Calculated properties

According to HISS, a near-interfacial O vacancy in the Al2O3/In0.5Ga0.5As(001) heterostructure (As-terminated substrate) (1.3 Å into the amorphous Al2O3 from interface 2, the lower As-terminated (001) face of In0.5Ga0.5As against Al2O3, at a site bonded to 3 Al) (remark: one site in one model; includes a wider rearrangement of the stack; not converged with the cell's size; a lower structure may be missing; the same calculation in HSE06 missed its lab check) has a transition level above valence band of In0.5Ga0.5As (+2/0) of 0.54 eV.